the gas-phase protolysis Co(acac)2 + CH3CH(CH3)OH → Co(CH3CH(CH3)O)(acac) + Hacac (Hacac: acetylacetone (enol), acac: acetylacetonate) was studied in PW6B95-D3(BJ)//ωB97X-D3(BJ) (remark: the same calculation in ωB97M-V missed its lab check on transition metals' reaction enthalpies), where its reaction enthalpy at 298 K equals 117.2 kJ/mol. the gas-phase protolysis Ta((CH3)3CN)(N(CH3)2)3 + H2O2 → Ta((CH3)3CN)(N(CH3)2)2(OOH) + HN(CH3)2 was studied in PBE0-D3(BJ)//ωB97X-D3(BJ) (remark: the same calculation in ωB97M-V missed its lab check on transition metals' reaction enthalpies), where its reaction enthalpy at 298 K equals -59.4 kJ/mol. Within r²SCAN-D4//ωB97X-D3(BJ), the gas-phase abstraction Co(N,N,N',N'-tetramethylethylenediamine)Cl₂ + NH₂ → Co(CH₃N(CH₃)CH₂CHN(CH₃)CH₃)Cl₂ + NH₃ (tmeda: tetramethylethylenediamine) (remark: the same calculation in ωB97M-V missed its lab check on transition metals' reaction enthalpies; spin-contaminated) is found to have a reaction enthalpy at 298 K of -78.5 kJ/mol. the gas-phase oxidative addition IrH(CO)3 + SiH2Cl2 → IrH(SiH2Cl)Cl(CO)3 was studied in r²SCAN-D4//ωB97X-D3(BJ) (remark: the same calculation in ωB97M-V missed its lab check on transition metals' reaction enthalpies), where its reaction enthalpy at 298 K equals -34.6 kJ/mol. Within PW6B95-D3(BJ)//ωB97X-D3(BJ), the gas-phase reaction MoO2(acac)2 + C6H5OH → MoO2(OC6H5)(acac) + Hacac (second reactant: a molecular model of a phenolic hydroxyl; surface modeled: an oxidised carbon mask, or a resist; Hacac: acetylacetone (enol), acac: acetylacetonate) (remark: not checked against measurements) is found to have a reaction enthalpy at 298 K of 20.4 kJ/mol. Within r²SCAN-D4//ωB97X-D3(BJ), the gas-phase oxidative-addition pathway from Pt(CH₂CHCH₂)₂ + SiH₄ to PtH(CH₂CHCH₂)₂(SiH₃) (remark: the same calculation in ωB97M-V missed its lab check on transition metals' reaction enthalpies) is found to have a reaction enthalpy at 298 K of -24.2 kJ/mol. the gas-phase abstraction Cu(P(CH3)3)(acac) + CH3 → Cu(P(CH2)(CH3)2)(acac) + CH4 (acac: acetylacetonate) was studied in ωB97M-V//ωB97X-D3(BJ) (remark: this method missed its lab check on transition metals' reaction enthalpies), where its reaction enthalpy at 298 K equals -21.0 kJ/mol, its Gibbs energy of reaction at 100 °C and 1 bar equals -16.3 kJ/mol, its Gibbs energy of reaction at 200 °C and 1 bar equals -14.7 kJ/mol, its Gibbs energy of reaction at 300 °C and 1 bar equals -12.9 kJ/mol and its Gibbs energy of reaction at 400 °C and 1 bar equals -11.1 kJ/mol. the gas-phase oxidative-addition pathway from NiCl₂ + SiHCl₃ to NiH(SiCl₃)Cl₂ was studied in ωB97M-V//ωB97X-D3(BJ) (remark: this method missed its lab check on transition metals' reaction enthalpies; a species has a lower, rearranged form; a species has a lower isomer; a species is a high-lying quintet, not what would really form), where its reaction enthalpy at 298 K equals 349.9 kJ/mol, its Gibbs energy of reaction at 100 °C and 1 bar equals 390.5 kJ/mol, its Gibbs energy of reaction at 200 °C and 1 bar equals 402.7 kJ/mol, its Gibbs energy of reaction at 300 °C and 1 bar equals 414.9 kJ/mol and its Gibbs energy of reaction at 400 °C and 1 bar equals 426.9 kJ/mol. the homogeneous gas reaction WOF₄ + SiH₃ → WOF₃ + SiH₃F (abstraction route) was studied in r²SCAN-D4//ωB97X-D3(BJ) (remark: the same calculation in ωB97M-V missed its lab check on transition metals' reaction enthalpies; strong spin-orbit coupling is left out), where its reaction enthalpy at 298 K equals -55.5 kJ/mol. Within ωB97M-V//ωB97X-D3(BJ), gas-phase abstraction from Cu(dmap)2 by atomic H to form Cu(CH₃N(CH₃)CH₂CH(CH₂)O)(dmap) and H₂ (dmap: 1-dimethylamino-2-propoxide) (remark: this method missed its lab check on transition metals' reaction enthalpies; a species has a lower, rearranged form) is found to have a reaction enthalpy at 298 K of -11.4 kJ/mol, a Gibbs energy of reaction at 100 °C and 1 bar of -15.8 kJ/mol, a Gibbs energy of reaction at 200 °C and 1 bar of -16.6 kJ/mol, a Gibbs energy of reaction at 300 °C and 1 bar of -17.3 kJ/mol and a Gibbs energy of reaction at 400 °C and 1 bar of -18.0 kJ/mol. Within PBE0-D3(BJ)//ωB97X-D3(BJ), the gas-phase protolysis Ga(C2H5)(CH3O)2 + CH3OH → Ga(CH3O)3 + C2H6 is found to have a reaction enthalpy at 298 K of -51.6 kJ/mol. the gas-phase insertion WH2Cp2 + SiF2 → WH(SiHF2)Cp2 was studied in PBE0-D3(BJ)//ωB97X-D3(BJ) (remark: the same calculation in ωB97M-V missed its lab check on transition metals' reaction enthalpies), where its reaction enthalpy at 298 K equals -203.2 kJ/mol. Within PW6B95-D3(BJ)//ωB97X-D3(BJ), the gas-phase ligand exchange Ti(N(CH3)2)2Cl2 + Si2H6 → TiH(N(CH3)2)2Cl + SiH3SiH2Cl (remark: not checked against measurements) is found to have a reaction enthalpy at 298 K of 108.6 kJ/mol. Within ωB97M-V//ωB97X-D3(BJ), the reaction of SiH(CH₃)₃ with PH₃ to form CH₃Si(CH₃)₂PH₂ and H₂ in the gas phase is found to have a reaction enthalpy at 298 K of -8.2 kJ/mol, a Gibbs energy of reaction at 100 °C and 1 bar of -0.7 kJ/mol, a Gibbs energy of reaction at 200 °C and 1 bar of 0.8 kJ/mol, a Gibbs energy of reaction at 300 °C and 1 bar of 1.9 kJ/mol and a Gibbs energy of reaction at 400 °C and 1 bar of 2.7 kJ/mol. the reaction of MoO₂BrI with HI to form MoO₂I₂ and HBr in the gas phase was studied in CCSD(T)//ωB97X-D3(BJ) (remark: the same calculation in ωB97M-V missed its lab check on transition metals' reaction enthalpies), where its reaction enthalpy at 298 K equals 0.2 kJ/mol. Within PBE0-D3(BJ)//ωB97X-D3(BJ), the gas-phase protolysis PtF6 + (CH3)3CNH2 → Pt((CH3)3CNH)F5 + HF (remark: the same calculation in ωB97M-V missed its lab check on transition metals' reaction enthalpies; a species has a lower, rearranged form; strong spin-orbit coupling is left out; a species is a high-lying triplet, not what would really form) is found to have a reaction enthalpy at 298 K of -248.8 kJ/mol. the gas-phase silylation reaction RhCl₃ + SiH₂Cl₂ → Rh(SiHCl₂)Cl₂ + HCl was studied in CCSD(T)//ωB97X-D3(BJ) (remark: not checked against measurements; a ground state's spin is unsure), where its reaction enthalpy at 298 K equals -94.0 kJ/mol. Within PW6B95-D3(BJ)//ωB97X-D3(BJ), the gas-phase protolysis Ru(CH3)Cp(CO)2 + HBr → RuCpBr(CO)2 + CH4 (remark: the same calculation in ωB97M-V missed its lab check on transition metals' reaction enthalpies) is found to have a reaction enthalpy at 298 K of -131.7 kJ/mol. Within CCSD(T)//ωB97X-D3(BJ), gas-phase ligand exchange between PtF₆ and GeH₄ to form PtHF₅ and GeH₃F (remark: not checked against measurements; a large T1 diagnostic; a species has a lower, rearranged form; strong spin-orbit coupling is left out) is found to have a reaction enthalpy at 298 K of -140.3 kJ/mol. the reaction of Hf(OH)₂Cl₂ with H₂O to form Hf(OH)₃Cl and HCl in the gas phase was studied in r²SCAN-D4//ωB97X-D3(BJ) (remark: the same calculation in ωB97M-V missed its lab check on transition metals' reaction enthalpies), where its reaction enthalpy at 298 K equals 31.8 kJ/mol. Within ωB97M-V//ωB97X-D3(BJ), the homogeneous gas reaction Nb(CH₃O)₅ + NH₂ → Nb(CH₃O)₄(HCHO) + NH₃ (abstraction route) (remark: this method missed its lab check on transition metals' reaction enthalpies) is found to have a reaction enthalpy at 298 K of -60.5 kJ/mol, a Gibbs energy of reaction at 100 °C and 1 bar of -63.2 kJ/mol, a Gibbs energy of reaction at 200 °C and 1 bar of -64.0 kJ/mol, a Gibbs energy of reaction at 300 °C and 1 bar of -65.0 kJ/mol and a Gibbs energy of reaction at 400 °C and 1 bar of -65.9 kJ/mol. Within CCSD(T)//ωB97X-D3(BJ), the gas-phase reaction between OsO₄ and H₂S yielding the addition product OsO₃(OH)(SH) (remark: not checked against measurements) is found to have a reaction enthalpy at 298 K of 51.5 kJ/mol. the gas-phase reaction MoOCl4 + Si(CH3)(OSiH3)3 → Mo(OSi(OSiH3)3)(CH3)Cl4 (second reactant: a molecular model of a methyl; surface modeled: a low-k organosilicate) was studied in PBE0-D3(BJ)//ωB97X-D3(BJ) (remark: not checked against measurements; the new group bends back onto the metal, which a surface may not allow), where its reaction enthalpy at 298 K equals 11.8 kJ/mol. Within r²SCAN-D4//ωB97X-D3(BJ), the gas-phase abstraction SiH(CH3)3 + CF3 → SiH(CH2)(CH3)2 + CHF3 is found to have a reaction enthalpy at 298 K of -15.4 kJ/mol. the reaction of TaH₂F₃ with H₂ to form TaH₃F₂ and HF in the gas phase was studied in ωB97M-V//ωB97X-D3(BJ) (remark: this method missed its lab check on transition metals' reaction enthalpies), where its reaction enthalpy at 298 K equals 156.6 kJ/mol, its Gibbs energy of reaction at 100 °C and 1 bar equals 147.6 kJ/mol, its Gibbs energy of reaction at 200 °C and 1 bar equals 145.4 kJ/mol, its Gibbs energy of reaction at 300 °C and 1 bar equals 143.2 kJ/mol and its Gibbs energy of reaction at 400 °C and 1 bar equals 141.2 kJ/mol. the abstraction reaction Pt(CH₃)₂(CO)₂ + Cl → Pt(CH₂)(CH₃)(CO)₂ + HCl in the gas phase was studied in PW6B95-D3(BJ)//ωB97X-D3(BJ) (remark: the same calculation in ωB97M-V missed its lab check on transition metals' reaction enthalpies), where its reaction enthalpy at 298 K equals -24.2 kJ/mol. Within PW6B95-D3(BJ)//ωB97X-D3(BJ), vapor-phase SiHCl insertion into a bond of SiCl₄ producing SiHCl₂SiCl₃ is found to have a reaction enthalpy at 298 K of -192.2 kJ/mol. Within PW6B95-D3(BJ)//ωB97X-D3(BJ), gas-phase ligand exchange between AlF₃ and In(CH₃)₃ to form Al(CH₃)F₂ and In(CH₃)₂F (remark: not checked against measurements) is found to have a reaction enthalpy at 298 K of 38.8 kJ/mol. Within CCSD(T)//ωB97X-D3(BJ), gas-phase ligand exchange between MoH₂Cl₃ and AlH₃ to form MoH₃Cl₂ and AlH₂Cl (remark: not checked against measurements) is found to have a reaction enthalpy at 298 K of -63.3 kJ/mol. the gas-phase abstraction Ga(CH3)3 + NH2 → Ga(CH2)(CH3)2 + NH3 was studied in ωB97M-V//ωB97X-D3(BJ), where its reaction enthalpy at 298 K equals -32.0 kJ/mol, its Gibbs energy of reaction at 100 °C and 1 bar equals -34.1 kJ/mol, its Gibbs energy of reaction at 200 °C and 1 bar equals -35.1 kJ/mol, its Gibbs energy of reaction at 300 °C and 1 bar equals -36.2 kJ/mol and its Gibbs energy of reaction at 400 °C and 1 bar equals -37.4 kJ/mol. gas-phase ligand exchange between IrCl(CO)₃ and SiH₂Cl₂ to form IrH(CO)₃ and SiHCl₃ was studied in PBE0-D3(BJ)//ωB97X-D3(BJ) (remark: not checked against measurements), where its reaction enthalpy at 298 K equals -26.9 kJ/mol. Within PBE0-D3(BJ)//ωB97X-D3(BJ), the gas-phase abstraction reaction between Co(acac)2 and OH producing Co(CH₃C(O)CHC(CH₂)O)(acac) plus H₂O (acac: acetylacetonate) (remark: the same calculation in ωB97M-V missed its lab check on transition metals' reaction enthalpies) is found to have a reaction enthalpy at 298 K of -100.7 kJ/mol.